Simulation summary

formula; case; method; remark; average F–Sr ICOHP of added F bonded to 3 Sr [eV]; mean fluorine–strontium bond order (ICOBI) for added fluorine bound to 3 Sr
tetragonal SrTiO3(001) with a SrO top layer, originally bare, after O-to-F substitution of 7.4 O per nm² at 2 F per replaced O; 1.21 nm² cell; r²SCAN+rVV10; "a rebuilt layer, which a real surface needn't reach; from a provisional projection"; -0.92; 0.10